Computed values

Al8As3Sb5 (space group Pm), V_Al^× center (site 4 of 6), 64-atom cell, μ_i = μ_i(pure element) | PET-OMat-S (machine-learned potential) | formation energy: 2.47 eV
yttrium scandate (space group R3), Ti_Sc center (site 2 of 2), 1 in every 8 substituted | WC (remark: doubtful: it includes the strain energy of another functional's geometry) | substitution energy: 2.19 eV
Ir5AuZn6 (space group Immm) | r2SCAN meta-GGA | lattice constant a: 4.258 Å | lattice constant b: 6.084 Å | lattice constant c: 12.76 Å
Pt5NiGe3 (space group Cm), V_Ge^× center (next to 2 Ni and 7 Pt), supercell size: 27 atoms | r2SCAN meta-GGA | density of states within about 0.4 eV of the Fermi level: 0.507 states/eV per atom
YCu6O8 (space group Fm-3m), V_O^× center, supercell size: 60 atoms | BEEF-vdW | density of states within about 0.4 eV of the Fermi level: 0.462 states/eV per atom
YAgPb2S4 (space group P2/m) | r2SCAN meta-GGA | bulk modulus: 66 GPa
Ti2Ru3Al (space group P4/mmm), (110) surface, 8.6 Å thick | DFT-LDA | density of states within about 0.2 eV of the Fermi level: 0.726 states/eV per atom
Ta3WC3 (space group R3m) | MACE-MPA-0 (machine-learned potential) | elastic constant C44: 15.29 GPa | Poisson's ratio (Hill average): 0.410 | longitudinal speed of sound in a polycrystal: 4.980 km/s | transverse speed of sound in a polycrystal: 1.941 km/s | elastic Debye temperature: 285.8 K
Pd5Ag2CuAuSn3 (space group Cm) | r2SCAN meta-GGA | formation energy: -0.27 eV per atom
Pt7Ge (space group Fm-3m), Pt_Ge^× center, supercell size: 32 atoms, chemical potential limit: Ge-rich | DFT (PBEsol) | formation energy: 1.93 eV
Cu2ZnGeTe4 (space group I-42m), Pb substituting for Ge, 1 in 4 | DFT (PBEsol) | computed gap between filled and empty levels: 0.000 eV
Au5In (space group P4/mmm), Hg substituting for In, 1 in 4 | HSE06 hybrid DFT | substitution energy: 0.58 eV